Computed values

With DFT-PBEsol, we obtain for BaSrPCl (R3m) (remark: doubtful) an ε(0) of 15.1.